| compound | symmetry | functional | remark | Pugh's ratio B/G | longitudinal acoustic velocity [km/s] | transverse acoustic velocity [km/s] | mean acoustic wave velocity [km/s] | T$_D$ [K] | lower limit of lattice thermal conductivity [W/(m K)] |
|---|---|---|---|---|---|---|---|---|---|
| SrNi2In | Pmma | r²SCAN | metallic, and in good metals electrons carry most of the heat | 1.83 | 3.87 | 2.17 | 2.42 | 266 | 0.62 |